Simulation summary

rev-vdW-DF2 on r2SCAN+rVV10 geometries predicts that one CO molecule in amorphous TiSi2O6 (remark: not checked against measurements; a learned potential made the glass) has a gas permeation barrier, taken as the maximum insertion energy along the easiest path through the glass with respect to the free gas (median of 5 supercells) of 1.08 eV.
PBE0-D3(BJ) on r2SCAN+rVV10 geometries gives one H2O molecule in GeSe2 glass (remark: not checked against measurements; a learned potential made the glass; in some cells a lower path may be missing, or the top is approximate, as no saddle converged, or one of the path's saddles is unconfirmed, so the barrier may be too low) a gas permeation barrier, taken as the maximum insertion energy along the easiest path through the glass with respect to the free gas (median of 5 supercells) of -0.02 eV and a 5-cell median of the bottleneck energy on the easiest diffusion path through the glass, relative to the most stable site of 0.57 eV.